## Ca2Mg4Te5S [C2/m]
DFT (r2SCAN) results
bulk modulus: 48 GPa

## Sr2IrCuN2 [Pmmm]
EV93 results
density of states within about 0.2 eV of the Fermi level: 0.290 states/eV per atom